- EuCuTeF in No. 129: DFT-PBEsol average electron effective mass 0.35 m0
- PdRu7Ge4 in No. 164: MACE-MPA-0 (machine-learned potential) ΔEf 0.0 eV per atom
- Co2WSi2 in No. 139: PET-OMat-S (machine-learned potential) ΔEf -0.2 eV per atom
- Mg7MnO8 in No. 123, +1% [110] uniaxial strain, lateral dimensions fixed: PBEsol+DMFT largest lasting magnetic moment of any d shell in the paramagnetic regime 4.820 μB, largest instantaneous d-shell magnetic moment 4.837 μB